| compound | symmetry | case | theory | result |
|---|---|---|---|---|
| orthorhombic La₄PTe₃ | Cmmm, orthorhombic | - | PET-MAD-S 1.6 (machine-learned potential) | Hill-averaged shear modulus G_H 28.72 GPa; Young's modulus (Voigt–Reuss–Hill average) 73.81 GPa; Voigt-Reuss-Hill Poisson ratio ν_VRH 0.285; longitudinal sound velocity v_l (polycrystalline) 3.926 km/s; polycrystalline shear wave velocity 2.152 km/s; Debye temperature Θ_D from the average sound velocity 224.0 K |
| tetragonal LaNiRhSn₂ | P4/nmm, tetragonal | - | PET-OMat-S (machine-learned potential) | Hill-averaged shear modulus G_H 35.64 GPa; Young's modulus (Voigt–Reuss–Hill average) 95.35 GPa; single-crystal elastic constant C11 144.4 GPa; single-crystal elastic constant C12 63.42 GPa; single-crystal elastic constant C13 83.59 GPa; single-crystal elastic constant C33 132.1 GPa |
| Ru2CoNiAl4 | P4mm | - | PET-OMat-S (machine-learned potential) | Hill-averaged shear modulus G_H 95.56 GPa; Young's modulus (Voigt–Reuss–Hill average) 242.7 GPa; single-crystal elastic constant C11 257.5 GPa; single-crystal elastic constant C12 135.5 GPa; single-crystal elastic constant C13 125.3 GPa; single-crystal elastic constant C33 297.2 GPa |
| tetragonal WPd₈ | I4/mmm, tetragonal | - | EAM (force field) | Hill-averaged shear modulus G_H 39.02 GPa; Young's modulus (Voigt–Reuss–Hill average) 108.6 GPa; single-crystal elastic constant C11 247.8 GPa; single-crystal elastic constant C12 109.0 GPa; single-crystal elastic constant C13 150.3 GPa; single-crystal elastic constant C33 187.8 GPa |
| VAsO5 | P4/nmm | - | SevenNet-0+D3(BJ) (machine-learned potential) | Hill-averaged shear modulus G_H 23.09 GPa; Young's modulus (Voigt–Reuss–Hill average) 58.24 GPa; single-crystal elastic constant C11 188.8 GPa; single-crystal elastic constant C12 59.56 GPa; single-crystal elastic constant C13 15.86 GPa; single-crystal elastic constant C33 17.11 GPa |
| Ag2CaCl4 | C2/m | on the lattice of Ag2CaBr4 | GFN1-xTB (tight binding) | Hill-averaged shear modulus G_H 6.98 GPa; Young's modulus (Voigt–Reuss–Hill average) 16.60 GPa; Voigt-Reuss-Hill Poisson ratio ν_VRH 0.189; longitudinal sound velocity v_l (polycrystalline) 2.371 km/s; polycrystalline shear wave velocity 1.469 km/s |
| trigonal Hg₂CdSeTe₂ | P3m1, trigonal | - | PET-MAD-S 1.6 (machine-learned potential) | Hill-averaged shear modulus G_H 11.88 GPa; Young's modulus (Voigt–Reuss–Hill average) 32.48 GPa; single-crystal elastic constant C11 60.92 GPa; single-crystal elastic constant C12 32.30 GPa; single-crystal elastic constant C13 28.42 GPa; single-crystal elastic constant C33 67.63 GPa |
| orthorhombic Ag₃Co₅ | Pmm2, orthorhombic | - | MACE-MPA-0 (machine-learned potential) | Hill-averaged shear modulus G_H 32.42 GPa; Young's modulus (Voigt–Reuss–Hill average) 89.94 GPa; Voigt-Reuss-Hill Poisson ratio ν_VRH 0.387; longitudinal sound velocity v_l (polycrystalline) 4.335 km/s; polycrystalline shear wave velocity 1.861 km/s; Debye temperature Θ_D from the average sound velocity 261.6 K |
| orthorhombic Lu₃In₅ | Cmmm, orthorhombic | in the unit cell of Sc₃In₅ | MACE-MPA-0 (machine-learned potential) | Hill-averaged shear modulus G_H 34.32 GPa; Young's modulus (Voigt–Reuss–Hill average) 89.71 GPa; Voigt-Reuss-Hill Poisson ratio ν_VRH 0.307; longitudinal sound velocity v_l (polycrystalline) 3.534 km/s; polycrystalline shear wave velocity 1.865 km/s; Debye temperature Θ_D from the average sound velocity 217.9 K |
| orthorhombic Fe₅PtNi₆ | Immm, orthorhombic | - | EAM (force field) | Hill-averaged shear modulus G_H 54.69 GPa; Young's modulus (Voigt–Reuss–Hill average) 147.1 GPa; Voigt-Reuss-Hill Poisson ratio ν_VRH 0.345; longitudinal sound velocity v_l (polycrystalline) 4.774 km/s; polycrystalline shear wave velocity 2.324 km/s; Debye temperature Θ_D from the average sound velocity 346.5 K |
| orthorhombic TiTaRh₅Pt | Pmm2, orthorhombic | in the unit cell of TiTaCo₅Pt | PET-OMat-S (machine-learned potential) | Hill-averaged shear modulus G_H 249.1 GPa; Young's modulus (Voigt–Reuss–Hill average) 645.1 GPa; Voigt-Reuss-Hill Poisson ratio ν_VRH 0.295; longitudinal sound velocity v_l (polycrystalline) 7.388 km/s; polycrystalline shear wave velocity 3.983 km/s; Debye temperature Θ_D from the average sound velocity 571.8 K |
| monoclinic Zn₆SSeTe₄ | Cm, monoclinic | - | PET-MAD-S 1.6 (machine-learned potential) | Hill-averaged shear modulus G_H 18.11 GPa; Young's modulus (Voigt–Reuss–Hill average) 46.28 GPa; Voigt-Reuss-Hill Poisson ratio ν_VRH 0.278; longitudinal sound velocity v_l (polycrystalline) 3.352 km/s; polycrystalline shear wave velocity 1.860 km/s; Debye temperature Θ_D from the average sound velocity 206.1 K |
| SeOF2 | P21/m | - | r²SCAN+D3(BJ) | Hill-averaged shear modulus G_H 8.39 GPa; Young's modulus (Voigt–Reuss–Hill average) 21.17 GPa; Voigt-Reuss-Hill Poisson ratio ν_VRH 0.262 |
| orthorhombic Nb₂CoNi₃ | Cmmm, orthorhombic | - | PET-OMat-S (machine-learned potential) | Hill-averaged shear modulus G_H 76.03 GPa; Young's modulus (Voigt–Reuss–Hill average) 202.3 GPa; Voigt-Reuss-Hill Poisson ratio ν_VRH 0.331; longitudinal sound velocity v_l (polycrystalline) 5.806 km/s; polycrystalline shear wave velocity 2.921 km/s; Debye temperature Θ_D from the average sound velocity 414.0 K |
| orthorhombic Cu₂ScAlSe₄ | Aem2, orthorhombic | - | PET-OMAD-S (machine-learned potential) | Hill-averaged shear modulus G_H 10.67 GPa; Young's modulus (Voigt–Reuss–Hill average) 30.32 GPa; Voigt-Reuss-Hill Poisson ratio ν_VRH 0.421; longitudinal sound velocity v_l (polycrystalline) 4.044 km/s; polycrystalline shear wave velocity 1.494 km/s; Debye temperature Θ_D from the average sound velocity 179.2 K |
| LiNbRhIn | F-43m | on the lattice of LiNbRhAl | MACE-MPA-0 (machine-learned potential) | Hill-averaged shear modulus G_H 100.5 GPa; Young's modulus (Voigt–Reuss–Hill average) 265.3 GPa; single-crystal elastic constant C11 339.6 GPa; single-crystal elastic constant C12 199.4 GPa; single-crystal elastic constant C44 127.9 GPa; Voigt-Reuss-Hill Poisson ratio ν_VRH 0.320 |
| tetragonal V₄Fe₂NiPtSn₄ | I-4, tetragonal | in the unit cell of Nb₄Fe₂NiPtSn₄ | MACE-MPA-0 (machine-learned potential) | Hill-averaged shear modulus G_H 29.36 GPa; Young's modulus (Voigt–Reuss–Hill average) 79.65 GPa; single-crystal elastic constant C11 143.4 GPa; single-crystal elastic constant C12 68.26 GPa; single-crystal elastic constant C13 62.18 GPa; single-crystal elastic constant C33 161.5 GPa |
| Mg2CdS2Te | P3m1 | - | SevenNet-0 (machine-learned potential) | Hill-averaged shear modulus G_H 17.86 GPa; Young's modulus (Voigt–Reuss–Hill average) 48.70 GPa; single-crystal elastic constant C11 81.29 GPa; single-crystal elastic constant C12 52.37 GPa; single-crystal elastic constant C13 42.28 GPa; single-crystal elastic constant C33 97.12 GPa |
| Co2LiSi | Fm-3m | - | PET-OMat-S (machine-learned potential) | Hill-averaged shear modulus G_H 112.9 GPa; Young's modulus (Voigt–Reuss–Hill average) 277.1 GPa; single-crystal elastic constant C11 299.5 GPa; single-crystal elastic constant C12 104.1 GPa; single-crystal elastic constant C44 124.4 GPa; Voigt-Reuss-Hill Poisson ratio ν_VRH 0.227 |
| triclinic KGaBr₆ | P1, triclinic | - | PBEsol | Hill-averaged shear modulus G_H 1.59 GPa; Young's modulus (Voigt–Reuss–Hill average) 4.34 GPa; Voigt-Reuss-Hill Poisson ratio ν_VRH 0.363; longitudinal sound velocity v_l (polycrystalline) 1.489 km/s; polycrystalline shear wave velocity 0.689 km/s |
| trigonal Ba₂CaSb₂ | P-3m1, trigonal | - | PET-OMat-S (machine-learned potential) | Hill-averaged shear modulus G_H 7.65 GPa; Young's modulus (Voigt–Reuss–Hill average) 20.86 GPa; single-crystal elastic constant C11 36.95 GPa; single-crystal elastic constant C12 25.41 GPa; single-crystal elastic constant C13 16.62 GPa; single-crystal elastic constant C33 39.15 GPa |
| tetragonal Sr₂PdH₄ | I4/mmm, tetragonal | in the unit cell of Ca₂PdH₄ | r²SCAN | Hill-averaged shear modulus G_H 35.00 GPa; Young's modulus (Voigt–Reuss–Hill average) 92.04 GPa; single-crystal elastic constant C11 133.9 GPa; single-crystal elastic constant C12 59.82 GPa; single-crystal elastic constant C13 59.37 GPa |
| cubic MoCr₄Al | F-43m, cubic | - | PET-OMat-S (machine-learned potential) | Hill-averaged shear modulus G_H 91.48 GPa; Young's modulus (Voigt–Reuss–Hill average) 241.5 GPa; single-crystal elastic constant C11 339.1 GPa; single-crystal elastic constant C12 166.3 GPa; single-crystal elastic constant C44 95.04 GPa; Voigt-Reuss-Hill Poisson ratio ν_VRH 0.320 |
| tetragonal Mg₂AgAlTe₄ | I-42m, tetragonal | - | PET-OMAD-S (machine-learned potential) | Hill-averaged shear modulus G_H 14.49 GPa; Young's modulus (Voigt–Reuss–Hill average) 38.77 GPa; single-crystal elastic constant C11 52.93 GPa; single-crystal elastic constant C12 33.72 GPa; single-crystal elastic constant C13 33.41 GPa; single-crystal elastic constant C33 51.62 GPa |
| tetragonal CsHg₄Bi₃ | P4/mmm, tetragonal | - | PET-OMat-S (machine-learned potential) | Hill-averaged shear modulus G_H 8.50 GPa; Young's modulus (Voigt–Reuss–Hill average) 23.35 GPa; single-crystal elastic constant C11 44.96 GPa; single-crystal elastic constant C12 22.04 GPa; single-crystal elastic constant C13 25.69 GPa; single-crystal elastic constant C33 42.23 GPa |
| orthorhombic NaO | Cmce, orthorhombic | - | SevenNet-0 (machine-learned potential) | Hill-averaged shear modulus G_H 20.21 GPa; Young's modulus (Voigt–Reuss–Hill average) 52.57 GPa; Voigt-Reuss-Hill Poisson ratio ν_VRH 0.301; longitudinal sound velocity v_l (polycrystalline) 5.484 km/s; polycrystalline shear wave velocity 2.927 km/s; Debye temperature Θ_D from the average sound velocity 406.6 K |
| FrRbNaSb | P-3m1 | - | r²SCAN | Hill-averaged shear modulus G_H 7.04 GPa; Young's modulus (Voigt–Reuss–Hill average) 17.51 GPa; single-crystal elastic constant C11 25.30 GPa; single-crystal elastic constant C12 8.41 GPa; single-crystal elastic constant C13 7.57 GPa |
| trigonal CdHgZnTe₃ | P3m1, trigonal | - | PBEsol | Hill-averaged shear modulus G_H 16.07 GPa; Young's modulus (Voigt–Reuss–Hill average) 42.96 GPa; single-crystal elastic constant C11 67.49 GPa; single-crystal elastic constant C12 32.22 GPa; single-crystal elastic constant C13 29.28 GPa; single-crystal elastic constant C33 77.07 GPa |
| orthorhombic ordered Hf₀.₅Ti₀.₅O₂ | Cmmm, orthorhombic | - | BEEF-vdW | Hill-averaged shear modulus G_H 106.3 GPa; Young's modulus (Voigt–Reuss–Hill average) 272.4 GPa; Voigt-Reuss-Hill Poisson ratio ν_VRH 0.281; longitudinal sound velocity v_l (polycrystalline) 7.150 km/s; polycrystalline shear wave velocity 3.943 km/s |
| orthorhombic Co₁₃Fe₃ | Amm2, orthorhombic | - | MACE-MPA-0 (machine-learned potential) | Hill-averaged shear modulus G_H 67.19 GPa; Young's modulus (Voigt–Reuss–Hill average) 177.2 GPa; Voigt-Reuss-Hill Poisson ratio ν_VRH 0.319; longitudinal sound velocity v_l (polycrystalline) 5.392 km/s; polycrystalline shear wave velocity 2.782 km/s; Debye temperature Θ_D from the average sound velocity 414.9 K |
| orthorhombic CaSnBi₂O₈ | Imm2, orthorhombic | - | MACE-MPA-0+D3(BJ) (machine-learned potential) | Hill-averaged shear modulus G_H 37.04 GPa; Young's modulus (Voigt–Reuss–Hill average) 100.5 GPa; maximum phonon frequency at Γ (simulation cell) 670.5 1/cm; total-energy difference E − E(ordered Cmmm) 34.49 meV/atom; Voigt-Reuss-Hill Poisson ratio ν_VRH 0.357; longitudinal sound velocity v_l (polycrystalline) 4.912 km/s |
| monoclinic Cr₅NiSe₈ | P2/m, monoclinic | - | PET-OMat-S (machine-learned potential) | Hill-averaged shear modulus G_H 31.93 GPa; Young's modulus (Voigt–Reuss–Hill average) 81.11 GPa; Voigt-Reuss-Hill Poisson ratio ν_VRH 0.270; longitudinal sound velocity v_l (polycrystalline) 4.157 km/s; polycrystalline shear wave velocity 2.333 km/s; Debye temperature Θ_D from the average sound velocity 288.6 K |